* RbPu2F7 (Cmmm): HSE06 theoretical energy band gap 3.73 eV